Relaxed structures from a DFT study of these cases:
- bis(ethylcyclopentadienyl)ruthenium adsorbed on a full inhibitor layer of octylphosphonic acid (bound by OctPO3H2 → PC8H18O3* + ½ H2; 5.7 per nm²) on bare Ru(0001)
- the reaction [C8H18O3P]H* + Ru(EtCp)2 → [C8H18O3P]Ru(EtCp)* + EtCpH (Ru(EtCp)2 = bis(ethylcyclopentadienyl)ruthenium) at a full inhibitor layer of octylphosphonic acid (bound by OctPO3H2 → PC8H18O3* + ½ H2; 5.7 per nm²) on bare Ru(0001)
- the reaction Ru(EtCp)2 → C14H17Ru* + H* (by C-H scission; Ru(EtCp)2 = bis(ethylcyclopentadienyl)ruthenium) at a full inhibitor layer of octylphosphonic acid (bound by OctPO3H2 → PC8H18O3* + ½ H2; 5.7 per nm²) on bare Ru(0001)
- bis(ethylcyclopentadienyl)ruthenium adsorbed on a full inhibitor layer of octylphosphonic acid (bound by OctPO3H2 → PC8H18O3* + ½ H2; 5.7 per nm²), less one molecule per cell, on bare Ru(0001)
- the reaction Ru(EtCp)2 → C14H17Ru* + H* (by C-H scission; Ru(EtCp)2 = bis(ethylcyclopentadienyl)ruthenium) at a full inhibitor layer of octylphosphonic acid (bound by OctPO3H2 → PC8H18O3* + ½ H2; 5.7 per nm²), less one molecule per cell, on bare Ru(0001)
- the reaction [C8H18O3P]H* + Ru(EtCp)2 → [C8H18O3P]Ru(EtCp)* + EtCpH (Ru(EtCp)2 = bis(ethylcyclopentadienyl)ruthenium) at a full inhibitor layer of octylphosphonic acid (bound by OctPO3H2 → PC8H18O3* + ½ H2; 5.7 per nm²), less one molecule per cell, on bare Ru(0001)

They can include metastable forms and reference structures, such as a clean host or a free molecule. Learned potentials proposed many of the starting structures, and made any amorphous part.

A slab (C72H162O27P9Ru100), relaxed in r2SCAN+rVV10 with the first 50 atoms held:
370
Lattice="13.485 0 0 -6.7425 11.6784 0 0 0 35" pbc="T T F"
Ru 0 1.557 6
Ru 2.697 1.557 6
Ru 5.394 1.557 6
Ru 8.091 1.557 6
Ru 10.788 1.557 6
Ru -1.349 3.893 6
Ru 1.348 3.893 6
Ru 4.045 3.893 6
Ru 6.742 3.893 6
Ru 9.439 3.893 6
Ru -2.697 6.229 6
Ru 0 6.229 6
Ru 2.697 6.229 6
Ru 5.394 6.229 6
Ru 8.091 6.229 6
Ru -4.046 8.564 6
Ru -1.349 8.564 6
Ru 1.348 8.564 6
Ru 4.045 8.564 6
Ru 6.742 8.564 6
Ru -5.394 10.9 6
Ru -2.697 10.9 6
Ru 0 10.9 6
Ru 2.697 10.9 6
Ru 5.394 10.9 6
Ru 1.348 0.779 8.126
Ru 4.045 0.779 8.126
Ru 6.742 0.779 8.126
Ru 9.439 0.779 8.126
Ru 12.136 0.779 8.126
Ru 0 3.114 8.126
Ru 2.697 3.114 8.126
Ru 5.394 3.114 8.126
Ru 8.091 3.114 8.126
Ru 10.788 3.114 8.126
Ru -1.349 5.45 8.126
Ru 1.348 5.45 8.126
Ru 4.045 5.45 8.126
Ru 6.742 5.45 8.126
Ru 9.439 5.45 8.126
Ru -2.697 7.786 8.126
Ru 0 7.786 8.126
Ru 2.697 7.786 8.126
Ru 5.394 7.786 8.126
Ru 8.091 7.786 8.126
Ru -4.046 10.121 8.126
Ru -1.349 10.121 8.126
Ru 1.348 10.121 8.126
Ru 4.045 10.121 8.126
Ru 6.742 10.121 8.126
Ru 2.699 1.55 10.231
Ru 8.098 1.555 10.246
Ru -1.353 3.9 10.248
Ru 1.35 3.894 10.23
Ru 4.055 3.901 10.249
Ru -5.399 10.896 10.248
Ru -0.005 1.552 10.253
Ru 5.397 1.556 10.253
Ru 10.788 1.562 10.26
Ru 6.746 3.898 10.262
Ru 9.441 3.904 10.258
Ru -2.696 6.238 10.277
Ru -0.004 6.229 10.252
Ru 2.705 6.226 10.265
Ru 5.399 6.232 10.282
Ru 8.094 6.234 10.278
Ru -4.046 8.556 10.274
Ru -1.36 8.556 10.269
Ru 1.348 8.558 10.257
Ru 4.052 8.559 10.277
Ru 6.742 8.552 10.268
Ru -2.697 10.895 10.255
Ru -0.001 10.893 10.253
Ru 2.702 10.895 10.256
Ru 5.392 10.895 10.255
Ru 2.699 3.103 12.233
Ru 1.36 0.782 12.268
Ru 4.055 0.784 12.284
Ru 6.754 0.784 12.279
Ru 9.444 0.775 12.287
Ru 12.123 0.785 12.294
Ru 0.012 3.126 12.269
Ru 5.396 3.101 12.283
Ru 8.114 3.095 12.268
Ru 10.812 3.146 12.288
Ru 1.329 5.429 12.263
Ru 4.051 5.448 12.31
Ru 6.755 5.445 12.327
Ru -1.342 5.455 12.27
Ru 9.453 5.467 12.327
Ru -0.004 7.776 12.294
Ru 2.695 7.77 12.304
Ru 5.415 7.778 12.339
Ru 8.084 7.785 12.296
Ru -4.053 10.133 12.285
Ru -1.347 10.121 12.288
Ru 1.35 10.099 12.272
Ru 4.049 10.128 12.302
Ru 6.737 10.121 12.276
Ru -2.72 7.791 12.359
O 8.256 3.043 14.329
O 2.714 3.073 14.272
O 1.146 5.363 14.35
O 1.416 10.007 14.348
O -1.324 10.248 14.331
O 6.759 10.227 14.335
O 1.37 0.746 14.403
O 4.196 0.782 14.355
O 6.723 0.768 14.407
O 12.039 0.91 14.41
O 11.067 3.307 14.403
O 0.108 7.678 14.434
O 0.043 2.951 14.546
O 6.896 5.104 14.54
O 3.954 5.334 14.521
O 9.384 5.372 14.513
O 3.965 10.202 14.511
O -4.198 10.277 14.542
O 9.273 0.596 14.584
H 0.755 2.252 14.64
O 5.225 3.23 14.613
H 5.933 3.971 14.628
H 8.3 0.879 14.653
O 2.578 7.434 14.731
O 5.227 8.02 14.654
O -3.152 8.086 14.674
H 4.735 8.913 14.673
H -3.938 9.286 14.725
P 5.435 0.021 14.827
H 3.272 6.692 14.76
P 12.09 2.329 14.925
P 3.793 3.874 14.94
P 8.259 4.432 14.939
P -5.562 11.004 14.907
P 1.159 6.729 14.985
P 2.603 10.711 14.952
H -3 5.755 15.458
H -0.616 8.397 15.509
H 6.16 5.713 15.67
O 7.555 7.995 15.794
P -2.564 7.762 16.029
P 6.107 7.762 15.962
O -2.363 6.213 16.125
O -1.2 8.434 16.344
O 5.768 6.296 16.398
C -1.383 11.567 16.626
C 11.96 2.249 16.711
C 3.387 3.603 16.672
H 2.294 3.684 16.666
C 8.244 4.088 16.715
C 0.957 6.417 16.748
C 2.334 10.574 16.72
C -5.892 11.024 16.669
H 6.509 11.179 16.655
H 3.587 2.535 16.818
H 8.942 3.25 16.826
H -0.088 6.107 16.835
H 1.242 10.585 16.805
H -2.451 11.426 16.827
H 10.898 2.033 16.856
H 7.248 3.657 16.884
H 1.552 5.517 16.926
H -0.917 10.613 16.883
H 12.491 1.351 17.032
H 2.638 9.558 16.976
H -5.746 9.998 17.014
H 5.261 9.71 17.111
H 5.554 1.976 17.206
H -1.524 4.366 17.187
H -3.655 9.467 17.154
H 1.328 1.369 17.282
H 4.25 8.278 17.29
C 5.284 8.637 17.3
H 9.358 0.903 17.448
H -4.494 7.952 17.423
C -3.508 8.411 17.408
C 5.907 0.992 17.526
H 7 1.03 17.454
H 8.037 6.095 17.485
C 1.464 0.342 17.64
C -1.131 3.431 17.593
H -0.039 3.529 17.622
H 3.804 5.501 17.601
H 0.824 8.418 17.561
H 2.544 0.19 17.735
H 4.012 11.543 17.693
C 2.918 11.563 17.716
C 3.966 4.438 17.8
C 8.535 5.163 17.757
H 9.609 5.369 17.777
C 1.288 7.463 17.807
H 2.372 7.623 17.843
H 5.053 4.32 17.854
C 5.938 8.3 18.64
H 6.982 8.633 18.635
H -1.762 8.684 18.655
H 5.964 7.211 18.76
C -2.786 8.312 18.752
H 13.191 0.275 18.87
H 10.706 3.168 18.933
C 0.79 0.141 18.995
H 4.373 0.724 18.994
C 5.472 0.709 18.962
C -1.682 3.185 18.996
H 2.242 4.123 19.042
C 3.335 4.06 19.131
H 6.973 4.636 19.131
C 8.067 4.72 19.139
H -0.282 6.838 19.116
H -2.712 7.26 19.054
C 2.415 11.227 19.113
H 1.318 11.26 19.107
C 0.798 7.013 19.177
H -0.992 11.354 19.216
H 12.091 2.174 19.314
H 8.442 3.708 19.35
H 2.676 10.188 19.338
H -5.824 10.771 19.29
H 3.55 3.007 19.357
H 1.246 6.043 19.426
H -3.523 10.165 19.551
H 5.178 10.009 19.71
H 5.739 2.677 19.808
H -1.593 5.177 19.828
H 4.168 8.578 19.817
C 5.211 8.918 19.824
C -3.5 9.105 19.839
H 1.087 2.08 19.901
H -4.547 8.782 19.904
H 9.423 1.486 20.033
C 5.998 1.639 20.044
H 8.152 6.672 20.045
C 1.264 1.023 20.136
H 7.094 1.601 20.075
C -1.272 4.16 20.088
H 3.564 5.986 20.062
H 0.613 8.966 20.069
C 9.674 0.437 20.234
H -0.177 4.199 20.164
H 10.771 0.392 20.267
H 2.349 0.914 20.263
C 3.797 4.935 20.285
C 8.49 5.652 20.266
H 9.587 5.697 20.311
C 1.08 7.999 20.301
H 4.891 4.883 20.371
H 2.158 8.193 20.364
H -1.804 9.298 21.149
C 5.84 8.565 21.162
H 6.891 8.885 21.165
C -2.849 8.964 21.205
H 12.963 0.767 21.305
H 5.853 7.473 21.283
C 0.563 0.653 21.437
H 4.327 1.317 21.351
C 5.424 1.263 21.405
H 10.524 3.748 21.35
C -1.866 3.752 21.431
H 8.012 0.059 21.543
H 2.071 4.578 21.515
H -2.817 7.901 21.478
C 9.108 0.013 21.581
H 5.654 0.207 21.613
H 11.902 2.713 21.64
C 3.165 4.543 21.612
H 6.85 5.216 21.584
C 7.948 5.221 21.621
H -0.496 7.313 21.583
C 0.581 7.503 21.65
H -6.016 11.264 21.634
H 3.408 3.497 21.835
H 8.24 4.18 21.816
H 2.611 10.637 21.751
H 1.042 6.533 21.87
H -3.566 10.807 22.059
H 5.094 10.289 22.209
H 4.068 8.872 22.333
C 5.116 9.199 22.34
H -4.625 9.432 22.319
C -3.57 9.736 22.301
H 5.685 3.172 22.372
H -1.762 5.657 22.44
H 0.819 2.521 22.483
C 1.011 1.453 22.649
H 9.362 1.894 22.61
C 5.901 2.115 22.571
C -1.455 4.617 22.613
H 3.346 6.47 22.558
H 8.121 7.138 22.587
H 0.395 9.434 22.593
H 6.992 2.044 22.66
H -0.359 4.641 22.689
C 9.603 0.834 22.762
H 10.7 0.783 22.805
H 2.099 1.357 22.766
C 3.599 5.422 22.775
C 8.404 6.095 22.78
H 9.5 6.085 22.837
C 0.848 8.456 22.807
H 4.693 5.392 22.866
H 1.928 8.641 22.892
C 5.734 8.868 23.689
H 6.786 9.185 23.691
C -2.969 9.522 23.681
H -1.92 9.845 23.677
H 12.724 1.1 23.803
H 4.163 1.81 23.79
H 5.746 7.779 23.828
C 0.324 1.003 23.93
C 5.251 1.705 23.887
C -2.043 4.123 23.928
H 10.348 4.128 23.855
H -2.956 8.446 23.902
H 7.931 0.421 24.046
H 1.879 5.037 24
H -0.754 7.747 24.036
C 9.025 0.356 24.087
H 5.432 0.636 24.061
H -1.761 3.074 24.072
C 2.972 5.014 24.101
H 6.73 5.697 24.062
C 7.824 5.657 24.119
C 0.321 7.93 24.133
H -6.23 11.612 24.078
H 2.513 10.972 24.209
H 3.229 3.971 24.316
H 8.072 4.602 24.293
H 0.773 6.953 24.337
H -3.75 11.318 24.562
H 4.974 10.603 24.696
H -4.763 9.907 24.788
C -3.72 10.246 24.788
H 5.562 3.578 24.931
H 3.964 9.182 24.856
C 5.007 9.52 24.856
H 0.579 2.851 25.032
H -1.9 5.986 25.031
C 5.74 2.511 25.081
C -1.603 4.939 25.134
H 3.144 6.949 25.063
H 8.075 7.559 25.126
H 0.145 9.854 25.118
C 0.77 1.782 25.157
H 9.305 2.199 25.2
H 6.815 2.376 25.23
H -0.515 4.925 25.243
C 9.543 1.135 25.288
H 1.843 1.66 25.331
C 3.405 5.905 25.256
C 8.313 6.504 25.284
C 0.577 8.867 25.304
H 10.631 1.053 25.369
H 4.489 5.861 25.397
H 9.397 6.423 25.395
H 1.649 9.01 25.469
H 5.236 2.213 26.003
H 0.247 1.452 26.058
H -2.037 4.556 26.059
H 9.111 0.77 26.221
H 2.936 5.611 26.197
H 7.858 6.199 26.229
H 0.146 8.482 26.23
C 5.645 9.215 26.204
H 6.674 9.583 26.241
C -3.111 10.023 26.165
H -2.09 10.411 26.208
H 5.674 8.138 26.388
H -3.068 8.957 26.403
H -3.691 10.517 26.947
H 5.096 9.682 27.024

A slab (C78H162O24P8Ru101), relaxed in r2SCAN+rVV10 with the first 50 atoms held:
373
Lattice="13.485 0 0 -6.7425 11.6784 0 0 0 37.5" pbc="T T F"
Ru 0 1.557 6
Ru 2.697 1.557 6
Ru 5.394 1.557 6
Ru 8.091 1.557 6
Ru 10.788 1.557 6
Ru -1.349 3.893 6
Ru 1.348 3.893 6
Ru 4.045 3.893 6
Ru 6.742 3.893 6
Ru 9.439 3.893 6
Ru -2.697 6.229 6
Ru 0 6.229 6
Ru 2.697 6.229 6
Ru 5.394 6.229 6
Ru 8.091 6.229 6
Ru -4.046 8.564 6
Ru -1.349 8.564 6
Ru 1.348 8.564 6
Ru 4.045 8.564 6
Ru 6.742 8.564 6
Ru -5.394 10.9 6
Ru -2.697 10.9 6
Ru 0 10.9 6
Ru 2.697 10.9 6
Ru 5.394 10.9 6
Ru 1.348 0.779 8.126
Ru 4.045 0.779 8.126
Ru 6.742 0.779 8.126
Ru 9.439 0.779 8.126
Ru 12.136 0.779 8.126
Ru 0 3.114 8.126
Ru 2.697 3.114 8.126
Ru 5.394 3.114 8.126
Ru 8.091 3.114 8.126
Ru 10.788 3.114 8.126
Ru -1.349 5.45 8.126
Ru 1.348 5.45 8.126
Ru 4.045 5.45 8.126
Ru 6.742 5.45 8.126
Ru 9.439 5.45 8.126
Ru -2.697 7.786 8.126
Ru 0 7.786 8.126
Ru 2.697 7.786 8.126
Ru 5.394 7.786 8.126
Ru 8.091 7.786 8.126
Ru -4.046 10.121 8.126
Ru -1.349 10.121 8.126
Ru 1.348 10.121 8.126
Ru 4.045 10.121 8.126
Ru 6.742 10.121 8.126
Ru 8.099 1.557 10.246
Ru 1.353 3.891 10.244
Ru -4.045 8.559 10.249
Ru -1.359 8.565 10.246
Ru -0.001 1.551 10.255
Ru 2.7 1.555 10.254
Ru 5.39 1.563 10.267
Ru 10.787 1.561 10.261
Ru -1.355 3.898 10.25
Ru 4.051 3.896 10.26
Ru 6.741 3.898 10.261
Ru 9.441 3.903 10.263
Ru -2.7 6.233 10.261
Ru -0.005 6.233 10.25
Ru 2.696 6.227 10.263
Ru 5.398 6.234 10.263
Ru 8.098 6.232 10.276
Ru 1.348 8.568 10.259
Ru 4.049 8.555 10.253
Ru 6.742 8.559 10.25
Ru -5.397 10.892 10.258
Ru -2.699 10.905 10.266
Ru 0.003 10.889 10.256
Ru 2.697 10.898 10.259
Ru 5.397 10.893 10.263
Ru 1.355 0.776 12.278
Ru 4.047 0.795 12.315
Ru 6.759 0.778 12.267
Ru 9.445 0.781 12.293
Ru 12.134 0.776 12.29
Ru 0.006 3.121 12.276
Ru 2.693 3.115 12.282
Ru 5.392 3.131 12.313
Ru 8.095 3.103 12.27
Ru 10.806 3.139 12.305
Ru 1.311 5.44 12.264
Ru -1.359 5.475 12.267
Ru 4.053 5.476 12.3
Ru 6.751 5.49 12.318
Ru 9.456 5.482 12.35
Ru -2.712 7.772 12.276
Ru -0.032 7.793 12.296
Ru 2.705 7.771 12.305
Ru 5.419 7.779 12.274
Ru 8.092 7.782 12.284
Ru -4.04 10.099 12.304
Ru -1.354 10.118 12.285
Ru 1.363 10.109 12.306
Ru 4.062 10.085 12.288
Ru 6.737 10.088 12.314
O 1.052 5.429 14.339
O -1.283 10.271 14.347
O 1.356 0.718 14.397
O 9.461 0.69 14.399
O 12.11 0.842 14.427
O 8.067 3.057 14.357
O 2.713 3.174 14.37
O 11.011 3.196 14.442
O 1.541 10.083 14.431
O 4.168 0.801 14.488
O 6.713 0.757 14.493
O 0.001 2.956 14.549
O 5.269 3.345 14.537
O 3.97 5.433 14.479
O 0.037 7.773 14.459
O -4.194 10.217 14.502
O 4.025 10.153 14.55
O 6.761 10.164 14.475
O 9.355 5.311 14.589
O 2.547 7.457 14.629
H 6.832 1.713 14.705
H 0.765 2.332 14.668
H 6.124 4.528 14.665
O 6.875 5.249 14.681
H 3.215 6.667 14.672
H 4.873 10.63 14.716
P 12.081 2.266 14.944
P 3.888 3.95 14.919
P 1.111 6.812 14.943
P -5.522 10.981 14.925
P 2.66 10.958 14.933
P -1.392 11.661 14.928
P 8.203 4.422 15.009
H -4.047 9.263 14.975
H -0.906 8.316 15.499
H -3.069 5.763 15.566
O -3.909 8.104 15.613
O -2.452 6.173 16.28
O -1.437 8.456 16.363
P -2.774 7.691 16.498
C 12.041 2.162 16.74
C 3.744 3.903 16.717
C 1.018 6.556 16.712
H -0.58 10.528 16.74
C -5.513 11.046 16.721
C 2.611 11.065 16.74
C -1.236 11.4 16.703
H 2.91 0.736 16.806
H 8.953 3.158 16.789
C 8.21 3.965 16.755
H 9.075 0.425 16.948
H 7.236 3.484 16.913
H 1.647 5.677 16.886
H -0.01 6.243 16.92
H 12.651 1.29 16.996
H 11.009 1.895 16.993
H 4.088 2.906 17.006
H 2.675 3.923 16.955
H 4.754 11.163 16.987
H 5.515 5.096 17.103
H -5.071 10.101 17.058
H 1.785 10.438 17.084
H -2.208 11.036 17.052
H 6.931 11.016 17.058
H 1.381 1.479 17.17
H 0.028 3.653 17.247
C 1.966 0.566 17.33
H 7.016 1.154 17.269
H 4.016 5.956 17.335
H 2.443 8.047 17.332
H -1.623 4.223 17.396
C 4.498 4.983 17.494
H 4.057 9.632 17.451
C 3.894 10.713 17.492
C 6.059 0.778 17.646
C -0.977 3.357 17.569
C 1.456 7.68 17.635
H 0.761 8.522 17.555
H 5.394 1.644 17.722
H 9.481 5.414 17.664
C 8.5 4.978 17.847
H 7.773 5.798 17.817
C -3.2 8.061 18.206
H -3.539 9.103 18.155
H -4.079 7.478 18.488
C 2.177 0.322 18.817
H 10.344 0.604 18.916
H -1.221 8.523 18.906
H 5.749 9.118 18.917
H 0.159 10.947 18.919
H -3.938 11.106 18.937
C 3.842 11.211 18.933
C 6.257 0.152 19.025
C -0.956 2.967 19.044
C 4.547 4.65 18.981
H 5.105 3.713 19.109
H 2.183 6.305 19.105
C 1.511 7.173 19.067
H -0.355 2.055 19.152
H 9.143 3.423 19.179
C 8.519 4.326 19.227
C -2.094 7.959 19.25
H 5.932 11.586 19.22
H 1.212 0.054 19.26
H 3.759 1.73 19.266
H 3.53 4.432 19.337
H 11.514 2.689 19.36
H 0.524 6.797 19.357
H -1.768 6.918 19.353
H -1.453 11.451 19.384
H 7.514 3.984 19.501
H 6.16 5.987 19.512
H 3.009 10.73 19.458
H 2.145 2.337 19.596
C 2.776 1.44 19.654
H 7.842 1.417 19.742
H 0.599 4.314 19.68
C 5.136 11.024 19.722
H 4.563 6.633 19.83
H 2.947 8.597 19.762
C 5.163 5.715 19.879
C 5.591 9.578 19.899
C -0.403 4.008 20.006
H -1.021 4.915 19.983
H 10.073 5.581 19.998
C 6.853 1.077 20.073
C 1.981 8.196 20.082
H 1.288 9.048 20.104
H 6.234 1.98 20.162
C 9.074 5.247 20.303
H 7.697 9.937 20.251
H 8.458 6.155 20.363
H 4.792 9.005 20.381
H -2.89 9.537 20.465
C -2.553 8.499 20.598
H 7.139 8.358 20.743
C 6.861 9.418 20.732
H 5.013 11.494 20.705
H -3.436 7.944 20.938
H 3.517 0.064 21.117
C 2.906 0.978 21.1
H 5.865 4.315 21.347
C 5.257 5.23 21.322
H -0.607 9.035 21.346
C 6.972 0.415 21.44
H 0.245 2.529 21.418
C -0.331 3.466 21.428
H 2.798 6.734 21.412
H 0.877 11.21 21.36
H 1.915 0.673 21.467
C 2.103 7.582 21.464
H 9.769 3.696 21.62
H 5.986 0.04 21.745
H 4.474 2.333 21.694
C 9.167 4.612 21.683
H 4.258 4.927 21.663
H 1.135 7.151 21.745
C -1.481 8.46 21.677
H -1.341 3.191 21.762
H -1.133 7.427 21.809
H 8.169 4.297 22.012
H 6.838 6.532 21.993
C 3.508 1.977 22.074
H 2.865 2.864 22.146
H 1.281 4.732 22.087
H 8.517 1.689 22.226
C 6.736 9.902 22.174
H 6.525 10.977 22.2
C 5.832 6.233 22.311
H 5.227 7.149 22.3
H 3.537 8.949 22.335
C 0.294 4.411 22.444
H -2.704 5.84 22.403
C 7.515 1.346 22.514
H -0.309 5.326 22.525
H 6.891 2.249 22.558
C 2.555 8.518 22.572
H 1.862 9.366 22.649
H 5.873 9.417 22.649
H -4.638 10.163 22.562
C 9.77 5.55 22.719
H 9.186 6.48 22.738
H 8.243 8.556 22.945
H -2.342 10.031 22.853
C -1.976 9.008 23.007
C -5.49 9.62 22.976
H -2.847 8.43 23.336
H 4.395 0.518 23.366
C 3.702 1.363 23.455
H 1.025 2.848 23.704
H 6.512 4.772 23.728
C 5.899 5.683 23.73
H 2.752 0.927 23.787
C 0.433 3.765 23.815
H 3.293 6.924 23.791
H -0.061 9.598 23.791
C 7.577 0.716 23.898
H 11.992 1.435 23.909
C 2.616 7.779 23.9
H 1.468 11.499 23.856
H 4.897 5.364 24.04
H -5.599 9.911 24.023
H 10.439 4.069 24.136
C 9.824 4.979 24.129
H 1.63 7.355 24.106
C -0.936 9.021 24.115
H 6.577 0.366 24.18
H 5.17 2.78 24.175
H -0.55 3.443 24.172
H -0.574 8 24.294
H 8.818 4.665 24.428
C 4.223 2.34 24.497
H 2.062 5.001 24.54
H 7.485 6.955 24.481
C 12.244 0.753 24.708
H 9.118 2.001 24.728
H 3.518 3.158 24.657
C 6.461 6.677 24.737
H 5.868 7.595 24.757
H 0.976 0.987 24.903
C 1.077 4.656 24.863
H -2.081 6.249 24.908
H 4.048 9.068 24.876
C 8.103 1.67 24.96
H 7.472 2.561 25.029
H 0.469 5.545 25.055
C -3.116 5.979 25.14
H -3.702 6.903 25.124
C 3.065 8.636 25.067
C 0.067 0.508 25.229
H 2.37 9.463 25.235
H -1.887 10.601 25.216
H 3.516 11.574 25.279
C -1.472 9.605 25.416
C 4.583 11.611 25.43
H 4.394 1.852 25.46
H 6.472 6.264 25.749
H 1.197 4.122 25.807
H -2.315 8.995 25.763
H 8.127 1.202 25.946
H 3.125 8.06 25.994
H 2.748 0.012 26.145
H -3.143 5.589 26.158
H 0.389 10.378 26.213
C 6.713 11.205 26.27
C 5.328 10.855 26.389
H -1.319 4.182 26.452
H -5.363 9.642 26.513
C -0.418 9.703 26.509
H 0.031 8.726 26.712
Ru 12.288 1.286 26.823
C -5.638 10.577 27.02
H 4.922 10.138 27.089
C -4.405 11.465 27.131
H 9.918 2.92 27.238
C -1.386 3.422 27.216
H -0.837 10.079 27.445
H 2.087 0.733 27.616
C 10.908 2.755 27.64
H -3.62 10.974 27.708
H 2.697 11.55 27.797
H 0.74 3.199 27.895
C -0.294 2.901 27.977
H 7.496 10.289 28.015
H 8.493 1.263 28.329
C 9.118 0.437 28.674
C 11.254 1.812 28.665
C -0.815 1.912 28.866
H 1.753 11.468 29.294
C 10.324 0.944 29.455
H -0.243 1.325 29.57
H 10.893 0.097 29.85
H 9.977 1.511 30.327
